First-principles data

r2SCAN on HSE06 geometries predicts that Zn incorporated on the Si sublattice in 4H-CSi in P6_3mc, no. 186 (4H polytype, charge -1, spin 1/2, on the hexagonal site of Si, about Cs symmetry, nucleus: C with 4 Si at 1.89 to 1.90 Å, 2.93 Å from the atom with the most spin, mean of 2 alike) (remark: in a test radical the isotropic part was over 25% off the all-electron value) has an isotropic HFCC for ¹³C of 14.6 MHz and a b(¹³C) (where A∥ = a + 2b) of 6.25 MHz.

DD-PBE0 on HSE06 geometries predicts that Mg on C's site in C in Fd-3m (charge +1, spin 3/2, about Td symmetry, nucleus: C with 4 C at 1.54 to 1.55 Å, 2.54 Å from the atom with the most spin, mean of 12 alike) has an isotropic HFCC for ¹³C of 2.23 MHz, a b(¹³C) (where A∥ = a + 2b) of -0.38 MHz and a spin-up minus spin-down electron count in the atom's Voronoi cell of 0.011 electrons.